Relaxed structures from a DFT study of Ge on As's site at the Ga core of the 30° Shockley partial in GaAs (F-43m)

They can include metastable forms and reference structures, such as a clean host or a free molecule. Learned potentials proposed many of the starting structures, and made any amorphous part.

The defect in the dipole's cell (As287Ga288Ge, charge -1), relaxed in r2SCAN:
576
Lattice="21.4436 -19.6645 0.9696 20.3312 19.6645 -0.8532 0 0 16.0337" pbc="T T T"
As 12.493 9.395 -0.361
Ga 28.728 10.238 -0.283
As 17.193 6.126 -0.188
Ga 19.509 6.941 -0.15
Ga 26.452 6.955 -0.188
As 19.488 9.396 -0.167
As 26.428 9.401 -0.201
Ga 14.826 10.207 -0.239
Ga 21.804 10.214 -0.155
As 14.852 12.668 -0.217
As 21.911 2.852 -0.067
Ga 17.249 3.671 -0.122
Ga 24.208 3.677 -0.081
As 24.151 6.127 -0.144
As 21.81 12.668 -0.125
Ga 17.181 13.489 -0.142
Ga 24.123 13.492 -0.146
As 17.238 15.946 -0.068
As 24.155 15.943 -0.075
Ga 15.159 0.39 0.039
Ga 22.038 0.401 0.049
Ga 19.571 16.777 -0.03
As 12.896 -0.439 0.065
Ga 12.953 -2.892 0.263
Ga 26.846 -2.873 0.259
As 29.291 -6.947 0.408
As 31.643 -3.601 0.421
Ga 10.731 -6.251 0.469
Ga 31.62 -6.088 0.502
As 10.717 -3.846 0.472
As 8.399 -6.997 0.602
Ga 6.13 -2.874 0.737
Ga 34.007 -2.803 0.835
As 6.21 -0.412 0.925
Ga 3.954 0.418 0.965
As 41.174 -0.423 1.085
Ga 38.887 0.413 1.12
As 34.148 -0.352 1.235
As 4.227 2.873 1.205
Ga 6.595 3.661 1.285
As 6.641 6.129 1.375
Ga 34.491 3.761 1.493
As 34.529 6.197 1.535
Ga 8.986 6.916 1.549
Ga 11.328 10.242 1.616
As 11.415 2.79 1.673
As 32.189 3.004 1.692
As 13.686 6.116 1.716
Ga 29.896 7.028 1.698
As 29.891 9.457 1.706
Ga 13.728 3.653 1.787
As 27.615 6.15 1.81
Ga 16.011 6.934 1.8
As 16 9.393 1.777
As 22.961 9.393 1.846
Ga 18.323 10.212 1.834
Ga 25.269 10.214 1.813
As 25.266 12.66 1.842
As 9.513 -0.613 1.948
As 18.434 2.854 1.906
As 25.371 2.859 1.931
Ga 20.74 3.671 1.925
Ga 27.659 3.699 1.886
As 20.679 6.124 1.863
Ga 22.988 6.942 1.861
As 18.339 12.669 1.863
Ga 20.66 13.49 1.888
As 30.031 -0.411 2.012
Ga 11.703 0.356 2.047
As 20.708 15.944 1.964
Ga 23.029 16.779 1.953
As 16.295 -0.418 2.078
As 23.204 -0.423 2.07
Ga 18.584 0.404 2.054
Ga 25.488 0.407 2.056
As 18.722 -16.79 2.192
Ga 21.04 -15.96 2.167
As 21.107 -13.504 2.246
As 21.041 -3.688 2.191
Ga 16.403 -2.869 2.201
Ga 23.349 -2.875 2.201
Ga 16.504 -12.661 2.305
Ga 23.431 -12.689 2.262
As 16.505 -10.214 2.329
As 23.45 -10.231 2.289
Ga 18.815 -9.403 2.287
Ga 25.776 -9.422 2.338
As 18.791 -6.952 2.269
As 25.765 -6.963 2.311
Ga 14.159 -6.146 2.335
Ga 21.101 -6.14 2.258
As 14.112 -3.699 2.273
As 28.045 -3.688 2.3
Ga 30.362 -2.834 2.339
Ga 28.089 -6.147 2.384
Ga 32.169 0.652 2.365
As 30.449 -10.267 2.482
Ga 11.882 -9.429 2.457
As 11.87 -6.999 2.476
As 32.793 -6.943 2.539
Ga 9.553 -2.964 2.459
Ga 7.24 -6.187 2.627
Ga 35.135 -6.156 2.743
As 7.252 -3.754 2.694
As 35.19 -3.696 2.818
Ga 37.546 -2.891 2.919
Ga 7.529 0.381 2.925
As 2.817 -0.421 2.958
Ga 0.541 0.418 3.005
As 37.778 -0.436 3.122
Ga 35.501 0.371 3.189
As 7.787 2.827 3.296
As 35.618 2.858 3.44
Ga 10.164 3.58 3.601
As 10.162 6.069 3.586
Ga 33.381 7.01 3.556
As 12.495 9.398 3.646
Ga 31.082 3.86 3.704
As 31.053 6.272 3.69
Ga 12.49 6.92 3.693
Ga 28.733 10.245 3.732
As 14.932 2.844 3.833
As 17.191 6.122 3.821
Ga 26.456 6.963 3.818
As 19.488 9.395 3.842
As 26.431 9.409 3.809
Ga 14.827 10.21 3.767
As 14.851 12.673 3.788
As 21.914 2.855 3.944
As 28.843 2.87 3.865
Ga 17.246 3.666 3.889
Ga 24.211 3.678 3.927
As 24.155 6.13 3.866
Ga 19.507 6.94 3.859
Ga 21.804 10.215 3.853
As 21.814 12.67 3.884
Ga 17.182 13.484 3.871
Ga 24.129 13.494 3.862
As 24.168 15.947 3.934
Ga 28.915 0.392 4.034
As 17.239 15.941 3.953
Ga 19.57 16.774 3.985
As 12.809 -0.442 4.11
As 19.763 -0.417 4.069
As 26.635 -0.422 4.086
Ga 15.098 0.394 4.06
Ga 22.053 0.404 4.065
As 22.185 -16.785 4.161
Ga 17.582 -15.959 4.214
Ga 24.522 -15.962 4.183
As 17.575 -3.687 4.209
As 24.531 -3.694 4.227
Ga 19.874 -2.868 4.185
As 17.645 -13.502 4.289
As 24.588 -13.503 4.267
Ga 19.958 -12.682 4.259
Ga 26.925 -12.699 4.337
As 19.97 -10.226 4.287
Ga 15.352 -9.399 4.343
Ga 22.287 -9.413 4.29
As 15.328 -6.955 4.33
As 22.269 -6.958 4.27
Ga 17.631 -6.136 4.273
Ga 24.587 -6.149 4.3
Ga 12.943 -2.888 4.276
Ga 26.844 -2.87 4.267
As 13.05 -10.226 4.435
As 26.952 -10.232 4.354
As 29.298 -6.942 4.412
As 31.657 -3.589 4.408
Ga 29.287 -9.421 4.461
Ga 10.698 -6.163 4.482
Ga 31.627 -6.078 4.503
As 10.663 -3.722 4.487
As 8.393 -6.984 4.615
Ga 6.158 -2.897 4.741
Ga 34.044 -2.857 4.826
As 6.305 -0.435 4.893
Ga 32.26 0.656 4.861
Ga 4.022 0.411 4.958
As 41.169 -0.426 5.112
As 34.385 -0.436 5.214
Ga 38.894 0.415 5.16
As 4.239 2.87 5.209
Ga 6.601 3.666 5.287
As 6.644 6.132 5.378
Ga 34.523 3.77 5.46
As 34.544 6.204 5.531
As 32.242 2.981 5.643
Ga 8.989 6.914 5.557
Ga 11.327 10.241 5.623
As 11.394 2.792 5.681
As 13.68 6.11 5.726
Ga 29.901 7.022 5.715
As 29.893 9.452 5.723
Ga 13.72 3.643 5.801
Ga 27.669 3.695 5.845
As 27.618 6.148 5.814
Ga 16.006 6.931 5.808
As 15.998 9.39 5.783
Ga 18.322 10.209 5.843
Ga 25.268 10.214 5.822
As 18.435 2.855 5.915
As 25.38 2.859 5.938
Ga 20.74 3.673 5.933
As 20.679 6.126 5.872
Ga 22.987 6.944 5.867
As 22.96 9.394 5.855
As 18.34 12.666 5.874
As 25.263 12.659 5.855
Ga 20.662 13.489 5.897
As 30.264 -0.348 5.998
As 20.712 15.944 5.974
Ga 23.033 16.781 5.96
As 16.306 -0.421 6.063
As 23.216 -0.42 6.093
Ga 11.589 0.359 6.087
Ga 18.59 0.405 6.05
Ga 25.506 0.408 6.078
As 18.725 -16.786 6.2
Ga 21.044 -15.957 6.178
As 21.045 -3.685 6.203
Ga 16.405 -2.871 6.203
Ga 23.354 -2.872 6.212
As 21.109 -13.5 6.255
Ga 16.516 -12.655 6.306
Ga 23.433 -12.682 6.271
As 16.51 -10.21 6.337
As 23.455 -10.224 6.297
Ga 18.82 -9.399 6.296
Ga 25.782 -9.414 6.346
As 25.778 -6.952 6.318
As 18.794 -6.949 6.28
Ga 14.162 -6.148 6.337
Ga 21.104 -6.137 6.267
As 14.116 -3.702 6.275
As 28.077 -3.665 6.297
Ga 30.399 -2.793 6.328
Ga 11.882 -9.429 6.446
As 11.87 -7 6.449
Ga 28.106 -6.131 6.387
As 30.45 -10.269 6.49
As 32.791 -6.943 6.545
Ga 7.237 -6.19 6.646
Ga 9.537 -2.969 6.556
As 7.238 -3.758 6.725
Ga 35.136 -6.171 6.758
As 35.189 -3.712 6.837
Ga 37.539 -2.889 6.937
As 2.842 -0.419 6.945
As 9.57 -0.604 7.014
Ga 0.565 0.418 7.005
Ga 7.393 0.395 6.958
As 37.755 -0.428 7.16
Ga 35.496 0.455 7.201
As 7.762 2.83 7.305
As 35.626 2.906 7.442
Ga 10.154 3.57 7.618
As 10.156 6.062 7.597
Ga 33.386 7.011 7.55
Ga 31.083 3.764 7.656
As 31.079 6.203 7.685
Ga 12.484 6.918 7.701
As 12.492 9.396 7.654
Ga 28.728 10.239 7.741
As 14.939 2.841 7.841
As 17.191 6.127 7.83
Ga 26.453 6.955 7.821
As 26.428 9.4 7.816
Ga 14.826 10.202 7.776
As 14.852 12.663 7.799
As 28.827 2.893 7.864
Ga 17.246 3.672 7.895
Ga 24.211 3.679 7.928
As 24.151 6.129 7.874
Ga 19.507 6.942 7.867
As 19.487 9.397 7.852
Ga 21.802 10.215 7.863
As 21.809 12.669 7.895
Ga 17.181 13.485 7.879
Ga 24.123 13.493 7.873
As 24.155 15.944 7.946
Ga 29.031 0.452 7.971
As 21.914 2.854 7.951
As 17.238 15.943 7.966
Ga 19.573 16.774 7.995
As 12.891 -0.439 8.082
As 19.748 -0.416 8.079
As 26.736 -0.412 8.076
Ga 15.154 0.39 8.056
Ga 22.042 0.402 8.073
As 22.191 -16.784 8.169
Ga 24.527 -15.963 8.188
Ga 17.606 -15.947 8.226
As 17.568 -3.684 8.218
As 24.55 -3.683 8.233
Ga 19.869 -2.867 8.193
As 17.65 -13.492 8.297
As 24.59 -13.504 8.272
Ga 19.964 -12.676 8.268
Ga 26.928 -12.704 8.345
As 19.976 -10.221 8.296
Ga 15.348 -9.4 8.35
Ga 22.293 -9.407 8.298
As 15.321 -6.955 8.339
As 22.278 -6.951 8.278
Ga 17.626 -6.134 8.282
Ga 24.598 -6.141 8.305
Ga 12.952 -2.892 8.28
Ga 26.871 -2.867 8.267
As 13.04 -10.217 8.439
As 26.952 -10.236 8.363
As 29.294 -6.945 8.42
As 31.64 -3.603 8.415
Ga 29.285 -9.423 8.468
Ga 10.73 -6.249 8.488
Ga 31.624 -6.094 8.515
As 10.716 -3.845 8.49
As 8.399 -6.996 8.625
Ga 6.129 -2.872 8.757
Ga 34.008 -2.893 8.835
As 6.21 -0.41 8.947
Ga 3.953 0.418 8.99
As 41.192 -0.426 9.118
As 34.313 -0.431 9.154
Ga 38.916 0.417 9.173
As 4.225 2.873 9.225
Ga 6.593 3.66 9.303
As 6.64 6.127 9.392
Ga 34.556 3.787 9.483
As 34.54 6.216 9.536
Ga 32.254 0.651 9.647
Ga 8.985 6.913 9.566
Ga 11.325 10.237 9.632
As 11.414 2.79 9.69
As 32.237 3.038 9.692
As 13.684 6.118 9.733
Ga 29.912 6.999 9.703
As 29.898 9.434 9.721
Ga 13.726 3.654 9.804
As 27.621 6.15 9.82
Ga 16.009 6.937 9.818
As 15.997 9.396 9.797
Ga 25.268 10.214 9.828
As 18.432 2.854 9.922
As 25.378 2.858 9.939
Ga 20.738 3.673 9.939
Ga 27.659 3.703 9.865
As 20.677 6.125 9.88
Ga 22.986 6.944 9.875
As 22.96 9.394 9.863
Ga 18.32 10.213 9.853
As 18.336 12.67 9.886
As 25.266 12.659 9.859
Ga 20.658 13.49 9.908
As 9.511 -0.612 9.962
As 20.706 15.944 9.989
Ga 23.027 16.779 9.975
As 16.291 -0.419 10.094
As 23.238 -0.418 10.081
As 30.152 -0.41 10.083
Ga 11.7 0.356 10.065
Ga 18.578 0.404 10.069
Ga 25.538 0.408 10.056
As 18.732 -16.783 10.214
Ga 21.05 -15.956 10.188
As 21.051 -3.683 10.207
Ga 16.402 -2.87 10.218
Ga 23.361 -2.87 10.215
As 21.111 -13.499 10.265
Ga 16.52 -12.653 10.317
Ga 23.435 -12.685 10.279
As 16.511 -10.208 10.343
As 23.455 -10.226 10.306
Ga 18.821 -9.397 10.302
As 25.774 -6.955 10.327
As 18.796 -6.948 10.285
Ga 21.107 -6.135 10.273
As 14.111 -3.701 10.29
As 28.07 -3.676 10.313
Ga 25.781 -9.417 10.354
Ga 14.159 -6.148 10.351
Ga 28.102 -6.143 10.4
Ga 30.411 -2.875 10.38
As 30.446 -10.271 10.499
Ga 11.883 -9.435 10.471
As 11.87 -7.004 10.492
Ga 9.553 -2.963 10.477
As 32.786 -6.95 10.557
Ga 7.24 -6.185 10.646
As 7.252 -3.753 10.712
Ga 35.131 -6.169 10.76
As 35.167 -3.717 10.851
Ga 37.516 -2.886 10.94
Ga 7.531 0.382 10.945
As 2.815 -0.422 10.985
Ga 0.538 0.417 11.041
As 37.716 -0.42 11.133
Ga 35.447 0.459 11.246
As 7.787 2.828 11.313
As 35.63 2.916 11.459
Ga 10.164 3.58 11.618
As 10.162 6.069 11.603
Ga 33.392 6.999 11.572
Ga 31.045 3.804 11.727
As 31.07 6.227 11.7
Ga 12.489 6.921 11.711
As 12.493 9.399 11.664
Ga 28.737 10.236 11.742
As 14.931 2.844 11.85
As 17.189 6.123 11.839
Ga 26.455 6.961 11.829
As 26.432 9.406 11.822
Ga 14.823 10.215 11.788
As 14.842 12.679 11.814
As 28.803 2.894 11.883
Ga 17.245 3.667 11.905
Ga 24.209 3.679 11.936
As 24.155 6.13 11.879
Ga 19.506 6.94 11.876
As 19.487 9.395 11.859
Ga 21.803 10.215 11.87
As 21.814 12.668 11.902
Ga 17.172 13.494 11.888
Ga 24.129 13.493 11.879
As 21.914 2.854 11.954
As 24.17 15.946 11.951
As 17.22 15.953 11.973
Ga 19.555 16.778 12.003
As 12.807 -0.443 12.127
As 19.764 -0.417 12.076
As 26.684 -0.423 12.093
Ga 15.096 0.394 12.077
Ga 22.055 0.403 12.065
Ga 28.953 0.455 12.065
As 22.183 -16.786 12.186
Ga 24.52 -15.963 12.203
Ga 17.606 -15.938 12.238
As 17.575 -3.689 12.224
As 24.543 -3.687 12.243
Ga 19.874 -2.869 12.198
As 17.651 -13.486 12.309
As 24.585 -13.505 12.286
Ga 19.964 -12.673 12.278
As 19.974 -10.219 12.305
Ga 22.292 -9.408 12.307
As 15.327 -6.958 12.346
As 22.274 -6.952 12.287
Ga 17.63 -6.138 12.289
Ga 24.594 -6.145 12.316
Ga 12.943 -2.89 12.292
Ga 26.863 -2.877 12.285
Ga 26.922 -12.704 12.355
As 13.049 -10.235 12.449
As 26.946 -10.239 12.372
Ga 15.352 -9.403 12.359
As 29.284 -6.959 12.433
As 31.64 -3.636 12.448
Ga 29.279 -9.433 12.479
Ga 10.699 -6.167 12.498
Ga 31.611 -6.112 12.53
As 10.664 -3.725 12.503
As 8.395 -6.991 12.629
Ga 6.159 -2.895 12.758
Ga 33.995 -2.834 12.84
As 6.308 -0.434 12.912
Ga 4.026 0.41 12.977
Ge 34.243 -0.432 13.138
As 41.126 -0.42 13.133
Ga 38.831 0.41 13.193
As 4.24 2.87 13.227
Ga 6.601 3.665 13.305
As 6.644 6.131 13.396
Ga 34.531 3.773 13.509
Ga 32.204 0.654 13.604
As 34.535 6.207 13.559
Ga 8.989 6.913 13.575
Ga 11.326 10.239 13.644
As 11.395 2.792 13.697
As 32.204 3.047 13.723
As 13.681 6.111 13.744
Ga 29.905 7.006 13.729
As 29.895 9.44 13.731
Ga 13.72 3.644 13.817
As 27.614 6.154 13.83
Ga 16.006 6.933 13.826
As 15.997 9.393 13.802
Ga 25.269 10.211 13.838
As 18.436 2.854 13.929
As 25.364 2.858 13.949
Ga 20.741 3.672 13.947
Ga 27.643 3.709 13.892
As 20.68 6.124 13.887
Ga 22.988 6.942 13.883
As 22.96 9.392 13.87
Ga 18.32 10.211 13.858
As 18.338 12.669 13.887
As 25.264 12.656 13.87
Ga 20.66 13.49 13.912
As 20.71 15.945 13.986
Ga 23.031 16.781 13.974
As 16.308 -0.422 14.077
As 23.205 -0.423 14.09
As 30.108 -0.394 14.111
Ga 11.592 0.359 14.105
Ga 18.592 0.404 14.061
Ga 25.492 0.406 14.073
As 18.713 -16.789 14.228
Ga 21.035 -15.96 14.2
As 21.043 -3.687 14.217
Ga 16.405 -2.872 14.218
Ga 23.351 -2.875 14.225
As 21.104 -13.503 14.275
Ga 16.512 -12.655 14.331
Ga 23.428 -12.686 14.29
As 23.451 -10.227 14.315
Ga 18.818 -9.4 14.313
As 18.792 -6.95 14.297
As 25.77 -6.959 14.338
Ga 21.102 -6.139 14.283
As 14.115 -3.704 14.291
As 28.061 -3.679 14.329
As 16.507 -10.21 14.356
Ga 25.778 -9.42 14.365
Ga 14.162 -6.151 14.354
Ga 28.097 -6.145 14.411
Ga 30.394 -2.853 14.381
As 30.448 -10.271 14.509
Ga 11.883 -9.437 14.464
As 11.871 -7.006 14.465
As 32.788 -6.949 14.57
Ga 9.539 -2.972 14.571
Ga 7.238 -6.192 14.658
As 7.24 -3.76 14.739
Ga 35.126 -6.149 14.785
As 35.156 -3.692 14.861
Ga 37.503 -2.874 14.954
As 9.573 -0.606 15.029
As 2.835 -0.418 14.957
Ga 0.554 0.415 15.013
Ga 7.396 0.394 14.975
As 37.632 -0.407 15.178
Ga 35.308 0.446 15.221
As 7.765 2.83 15.322
As 35.597 2.896 15.494
Ga 10.155 3.571 15.635
As 10.157 6.062 15.615
Ga 33.377 7.006 15.589
As 31.06 6.224 15.72
Ga 12.485 6.918 15.72
Ga 31.041 3.792 15.761
As 14.941 2.841 15.858
As 28.79 2.896 15.895
As 19.745 -0.418 16.091
As 26.638 -0.423 16.096
Ga 28.897 0.453 16.057
As 22.188 -16.787 16.186
Ga 17.576 -15.953 16.25
Ga 24.525 -15.964 16.205
As 17.567 -3.686 16.234
Ga 19.867 -2.869 16.208
As 17.64 -13.498 16.32
As 24.588 -13.505 16.29
Ga 19.954 -12.681 16.287
As 19.97 -10.226 16.314
Ga 22.287 -9.413 16.316
As 22.269 -6.958 16.296
Ga 17.624 -6.136 16.299
Ga 24.587 -6.149 16.325
As 24.531 -3.693 16.251
Ga 26.926 -12.705 16.362
As 26.95 -10.238 16.381
Ga 15.344 -9.402 16.371
As 15.319 -6.956 16.357
As 13.037 -10.221 16.461
Ga 29.284 -9.424 16.486
